Computed values

| Formula | Space group | Theory | Remark | Result | observed |
|---|---|---|---|---|---|
| rhombohedral NdAlO3(10-11) contacted by hexagonal Re(10-10) | - | r2SCAN+rVV10 with HSE06 band edges | this method failed a lab check: a barrier's change between two metals on one substrate; 4f levels left out | barrier height Φ_Bn 1.69 eV; barrier height Φ_Bp 3.99 eV | - |
| P4/nmm HfSiS(001) on P213 CoSi(100) | - | r2SCAN+rVV10 | - | W_sep 0.860 J/m²; minimum distance across the interface d_min 2.19 angstrom; contact potential difference V_CPD 0.0892 eV | - |
| cubic ZnTe(110)/orthorhombic SrZnO2(001) stack, coincidence cell 2 | - | r2SCAN+rVV10 | - | W_sep 1.19 J/m²; minimum distance across the interface d_min 1.97 angstrom; interface dipole 1.26 eV | - |
| tetragonal SnO2(100)/tetragonal Sr2TiO4(001) stack | - | r2SCAN+rVV10 | - | W_sep 0.932 J/m²; minimum distance across the interface d_min 1.95 angstrom; interface dipole 2.35 eV | - |
| tetragonal HfO2(001)/cubic YN(100) heterojunction | - | r2SCAN+rVV10 with HSE06 band edges | - | valence band lineup (HfO2 measured from YN) -3.32 eV; conduction band lineup (HfO2 measured from YN) 1.92 eV | - |
| Ni(111) deposited on Al2SiO5(101) | - | r2SCAN+rVV10 with HSE06 band edges | - | barrier height Φ_Bn 3.12 eV | - |
| orthorhombic CuTe(001)/cubic AlAs(110) stack | - | r2SCAN+rVV10 | - | minimum distance across the interface d_min 3.01 angstrom; interface dipole -0.489 eV | - |
| rhombohedral SbI3(10-11)/tetragonal SnO2(110) heterojunction | - | r2SCAN+rVV10 with HSE06 band edges | - | valence band lineup (SbI3 measured from SnO2) 2.06 eV; conduction band lineup (SbI3 measured from SnO2) 1.40 eV | - |
| Ta4AlC3 MAX phase | - | r2SCAN | - | weight gain in the first step of nickel uptake 3.0 % | - |
| Ni(111) on SiO2(100) (rutile structure) | - | r2SCAN+rVV10 with HSE06 band edges | - | barrier height Φ_Bn 3.61 eV | Ni on SiO2 (amorphous): Schottky barrier for electrons 3.7 eV (film, photoresponse) |
| Fe10AlB3 | Fm-3m | r2SCAN | - | maximum magnetic moment on an individual atom 2.58 μB; magnetization 1.815 T; absolute DOS spin polarization at E_F 30 %; energy of the lowest non-ferromagnetic order relative to the ferromagnetic state 181 meV per magnetic atom | - |
| Ba3Ag on amorphous ZrO2 | - | r2SCAN | a learned potential made the glass; this method failed a lab check: effective work function on HfO₂ | effective metal work function 3.51 eV | - |
| Zr2Mn3Ni | R-3m | r2SCAN | - | epitaxial strain on Ni(111) (best simple symmetry-preserving lattice match) 5.8 % | - |
| junction between Al0.125Ga0.875N and Al0.9375Ga0.0625N (substrate: GaN(0001)) | - | HSE06+SOC | this method failed a lab check: barrier for holes | valence band lineup (Al0.125Ga0.875N measured from Al0.9375Ga0.0625N) 0.369 eV | - |
| cubic CoS2(100)/orthorhombic CuTe(001) stack | - | r2SCAN+rVV10 | - | W_sep 0.296 J/m²; minimum distance across the interface d_min 3.44 angstrom; contact potential difference V_CPD 0.0374 eV | - |
| TiSi2(010) (Fddd)/orthorhombic SrCaGe(001) stack | - | r2SCAN+rVV10 | - | minimum distance across the interface d_min 2.64 angstrom; interface dipole 2.09 eV | - |